| Formula | Space group | Case | Functional | Remark | Result |
|---|---|---|---|---|---|
| an O dangling bond (backed by one Si) with added CH3 near the interface of SiO2 on the polar faces of 4H-SiC | - | 3.3 Å into the amorphous SiO2 from interface 1, the Si face, (0001), of 4H-SiC against SiO2 | HSE | one site in one model; shallow levels aren't counted; a lower structure may be missing | stable charge state in the p-type limit (EF at the top of the 4H-SiC valence band) 2 e; stable charge q for a Fermi energy at the 4H-SiC conduction-band edge 0.00 e |
| luzonite Ga0.75Al0.25As | - | strontium atom occupying a gallium lattice site (Sr_{Ga}), an ordered alloy | HSE | a lower state may be missing; not checked against measurements | E(−/0) - E_VBM 0.45 eV; E_CBM - E(−/0) 1.23 eV |
| fluorinated monoclinic HfO2(-111) surface with 18.3 F atoms per nm² | - | one impact of a neutral 25 eV Kr atom, incident along the normal, on a line that passes 1.14 Å from F 1.0 Å above the top and 1.30 Å from Hf 0.5 Å below the top, slab at 0 K | r2SCAN molecular dynamics | not checked against measurements; the total energy wasn't well conserved; one trajectory, not a mean | Kr kinetic energy after reflection 3.39 eV; ratio of outgoing to incoming kinetic energy for scattered krypton 13.6 % |
| bare ruthenium (0001) substrate | - | band of the C-H stretch of CH3 bonded to N (the highest in wavenumber of 4 such; 2 modes per cell) at the reacting site after the step Ti(NMe2)4 → Ti(NMe2)3* + NMe2*, 1.0 nm² cell | rev-vdW-DF2 | the product may have lower forms | mean length of the bonds involved in the stretch 1.098 Å |
| wet-etch scission of the Si-Si bond of the phosphorus-doped silicon model cluster Si(OH)3-SiH2PH2 by OH⁻ | - | 3 further explicit waters, etchant at 1 mol/L, associative path | ωB97M-V/SMD//B3LYP-D4 | this method missed its lab check; in ωB97M-V/SMD it lies below a neighboring minimum, so is no barrier from that side | ΔG(TS2, Si–Si cleavage) vs. separated reactants at 25 °C 11.9 kJ/mol |
| monoclinic Ga2O3 | - | lithium–titanium defect pair (Li_{Ga}–Ti_{Ga}), charge 0, spin 1/2, on the Ga site with 4 O at a mean 1.84 Å and the Ga site with 6 O at a mean 2.00 Å, about C1 symmetry, nucleus: Ga with 4 O at 1.82 to 1.89 Å, 1.89 Å from the atom with the most spin | DD-PBE0 on HSE06 geometries | the isotropic part lacks core polarization | gallium-69 contact hyperfine constant -81.5 MHz; Ga-69 dipolar hyperfine constant A_dip (A∥ = A_iso + 2A_dip) 1.36 MHz |
| Ti substituting for Al at the coincidence interface of RuAl(110) with Si-terminated 3C-SiC(111) | - | substituting on the most compressed Al site, one solute atom per 1.64 nm², matched at 13:20 surface cells, rotated by 16.1°, SiC strained by 0.8% and -1.3% | r²SCAN | not checked against measurements; an idealized interface, with no sites tried inside the SiC; the host has moments that may be an artifact | energy of the segregated solute minus that of the solute on a substitutional site in bulk RuAl 0.20 eV |
| tetragonal GeO2 | - | arsenic–silicon defect pair (As_{Ge}–Si_{Ge}), in its lowest form at each charge | DD-r2SCAN | not checked against measurements | lowest principal value of the defect elastic dipole, q = -1, Fermi energy at the valence-band maximum (expansion positive) 3.4 eV; middle principal elastic dipole moment at charge -1, Fermi level at VBM (sign convention: positive expands the crystal) 14.6 eV; P_max(q = -1, EF = E_VBM), largest eigenvalue of the elastic dipole tensor (positive = expansion) 15.0 eV |
| adsorbate-free Ti(0001) surface | - | ordered monolayer of the thiol C12H26S (R-SH → RS* + ½ H2, R = dodecyl), 4.49 molecules per nm², 1 per cell | optB88-vdW on rev-vdW-DF2 geometries | not checked against measurements; r2SCAN+rVV10's magnetism here may be an artefact; noisy by about 0.05 eV | work function of the bare surface 4.58 eV |
| a free-standing (001) film of 6 cation layers cut from monoclinic (P21/c) Hf0.5Zr0.5O2 | - | Hf and Zr in alternate planes, 2×1 cell, bare, doped with 1 La for Hf and 1 F for O per 53 Å² cell, dopants in the middle layers | one-shot HSE06 on r2SCAN+rVV10 orbitals and geometries | not checked against measurements | La doping energy relative to hexagonal La2O3 and HF as reactants and monoclinic HfO2 and H2O as products -0.408 eV per La |
| Ge diffusion along the Σ5 (210)[001] symmetric tilt grain boundary in fcc Rh | - | - | RPBE | the same calculation in r2SCAN missed its lab check; may depend on the cell's width | activation enthalpy of diffusion in the [1-20] direction, including any defect formation enthalpy 2.11 eV; minimum activation energy over directions, referenced to bulk diffusion -1.31 eV; activation energy in the easiest direction minus the bulk value, plus the segregation energy -2.09 eV |
| RuAl intermetallic | Pm-3m | yttrium diffusion via vacancies, on Ru's site, paired with a vacancy of Ru | PBEsol on r2SCAN geometries | not checked against measurements | solute–vacancy binding energy (positive = attractive) 0.19 eV |
| single Sn atom adsorbed on the bare (001) surface of W2N in the tetragonal β-Mo2N structure | - | - | RPBE | the same calculation in r2SCAN+rVV10 missed its lab check on metal adatoms; the surface is metastable, as it has a lower form | energy of adsorption from the free atom (negative for stable adsorption) -3.923 eV |
| OH–Si(111) with 100% coverage of the atop sites | - | Cl atom (bonded to Hf; one of 4 alike) of intact adsorbed HfCl4, coverage 0.87 per nm² | HSE06 ΔSCF on r2SCAN+rVV10 geometries | not checked against measurements; an idealized termination | Cl 2p3/2 core-level shift (CLS) from the line of Cl bound to Hf in gas-phase HfCl4 -2.88 eV |
| ordered In0.25Al0.75As | P-43m | phosphorus atom occupying an indium lattice site (P_{In}), an ordered alloy | DD-RSH-CAM | - | emission FWHM at 300 K for hole capture in charge state 0 0.23 eV |
| fluorine transfer from adsorbed Ta(NH)F5 to the N-terminated ε-TaN(10-11) surface to form adsorbed Ta(NH)F4 | - | - | r2SCAN+rVV10//rev-vdW-DF2 | the same calculation in rev-vdW-DF2 missed its lab check | forward activation barrier from the adsorbed reactant 0.13 eV |